DFT (PBEsol) predicts that cubic ordered Hf₀.₂₅Ti₀.₇₅N [Pm-3m] has a mean atomic volume of 9.9 Å³ per atom.